* SiH2F2–TiSi2(131) adsorption system (Strukturbericht C54 substrate, Si/Ti termination, Miller indices in the a < b < c setting): RPBE//rev-vdW-DF2 (remark: the same calculation in rev-vdW-DF2 missed its lab check on binding energies; some starts fell apart, so it may be short-lived) harmonic free energy of adsorption at 10 Pa (200 °C) 0.68 eV, harmonic free energy of adsorption at 10 Pa (300 °C) 0.93 eV, harmonic free energy of adsorption at 10 Pa (400 °C) 1.18 eV
* monoclinic ZrO2 (P21/c), interstitial Zr, charge +3, spin 1/2, about C1 symmetry, nucleus: O with 3 Zr at 2.01 to 2.10 Å, 4.0 Å from the atom with the most spin: PBEsol on HSE06 geometries isotropic ¹⁷O hyperfine coupling a -0.37 MHz, axial ¹⁷O hyperfine coupling b (A∥ = a + 2b) -2.95 MHz, quadrupole coupling eQVzz/h of ¹⁷O -0.90 MHz, net spin on the atom (in its Voronoi cell) 0.021 electrons
* InGaZnO4 (P2/m), Ag_Ga center, Ga and Zn ordered in rows, charge +1, spin 1/2, about Cs symmetry, nucleus: O with 2 Zn at 1.99 to 2.00 Å, 1 Ga at 2.14 Å and 1 Ag at 2.25 Å, with the most spin: HSE06 hybrid DFT principal ¹⁷O hyperfine value (smallest in size) 52.2 MHz, principal ¹⁷O hyperfine value (middle in size) 52.4 MHz, principal ¹⁷O hyperfine value (largest in size) -241 MHz, core-polarization part of the isotropic ¹⁷O hyperfine coupling 84.3 MHz
* gaseous AlFCl2, name: dichlorofluoroaluminium: ωB97M-V without VV10//ωB97X-D3(BJ) (remark: not checked against measurements) mean static electronic polarizability 7.28 Å³
* CHC* on Ni/Si-terminated NiSi(111), 1.16 nm² cell: RPBE//rev-vdW-DF2 (remark: not checked against measurements; the surface itself rearranges) mean formation energy per adsorbate (10.4 per nm², against CH4(g) and H2(g)) 4.43 eV
* Mo(OH)Cl4/Mo(110): rev-vdW-DF2 (remark: some starts fell apart, so it may be short-lived) net Bader charge on the adsorbate -1.79 e, work function change on adsorption (one adsorbate per 1.12 nm²) 0.48 eV, highest harmonic wavenumber of the adsorbate 3541 cm-1
* 2L-PtSe2 (antiparallel, AbC AcB → AbC BaC sliding), under a vertical pressure of 1 GPa, sites lettered from the bottom, anions in capitals: optB86b-vdW (remark: not checked against measurements; sensitive to the choice of valence shells) sliding barrier 40.78 meV per unit cell, sliding barrier per area 3.422 meV/Å², peak interlayer shear stress 806 MPa
* bare W(110), reaction [C5H4N]* + Mo(CO)6 → [C5H4N]Mo(CO)5* + CO at a full inhibitor layer of pyridine (bound by pyridine → C5H4N* + ½ H2; 4.7 per nm²), 1.48 nm² cell: optB88-vdW//r2SCAN+rVV10 (remark: not checked against measurements; a higher saddle may lie on the way) transition-state energy (relative to the separated reactants) 2.69 eV, activation barrier (from the adsorbed state) 3.23 eV
* AlCpCl adsorbed on Al-terminated γ-TiAl(110): optB88-vdW//rev-vdW-DF2 (remark: the same calculation in rev-vdW-DF2 missed its lab check; some starts fell apart, so it may be short-lived) formation energy (against Al(s), CH4(g), HCl(g) and H2(g)) 2.95 eV
* WC (P-6m2), magnesium diffusing interstitially: r2SCAN meta-GGA (remark: not checked against measurements) migration barrier (within the (001) plane) 3.20 eV, upper bound on the migration barrier (in all three dimensions) 4.69 eV, solution energy at the highest saddle (against bulk Mg) 12.04 eV
* an extra Mg atom in silicon-rich hydrogenated amorphous silicon nitride (SiN:H) with 13% H, charge 0, mean over cells: PBEsol on r2SCAN geometries (remark: not checked against measurements; the glass is a bond-switching model; a lower path may be missing) barrier to migrate 10 Å from its lowest site 2.65 eV
* (La, Al) co-doped Ruddlesden-Popper Sr2TiO4 (2 La on Sr sites and 2 Al on Ti sites per 4 formula units), lowest arrangement found, stress-free, space group Pmma, the ideal Ruddlesden-Popper cell's axes a ≤ b: PBEsol on r2SCAN+rVV10 geometries (remark: not checked against measurements) mean Born effective charge of Al along a 3.83 e, mean Born effective charge of Al along b 3.83 e, mean Born effective charge of Al along c 3.07 e, mean Born effective charge of Ti along a 5.32 e, mean Born effective charge of Ti along b 5.32 e, mean Born effective charge of Ti along c 4.90 e
* gas-phase dissociative ionization e⁻ + CrO2HEt → CrO2Et⁺ + H + 2 e⁻: r2SCAN-D4//ωB97X-D3(BJ) (remark: not checked against measurements) thermochemical threshold energy at 0 K 11.23 eV
* splitting of SnF3(OH)⁺ in vacuum into neutral SnF3 and the OH cation: ωB97M-V//ωB97X-D3(BJ) (remark: not checked against measurements) dissociation energy at 0 K 4.50 eV
* the gas-phase dissociative ionization e⁻ + PCl2(SMe) → PCl(SMe) + Cl⁺ + 2 e⁻: ωB97M-V//ωB97X-D3(BJ) (remark: not checked against measurements) thermochemical threshold energy at 0 K 16.35 eV
* gaseous SnCl2(NMe3), name: dichloro(trimethylamine)tin: ωB97M-V//ωB97X-D3(BJ) (remark: not checked against measurements) vertical ionization energy 8.82 eV, adiabatic ionization energy 8.35 eV, adiabatic electron affinity (the anion is in loosely held pieces) 0.67 eV, anion vertical detachment energy (the anion is in loosely held pieces) 1.91 eV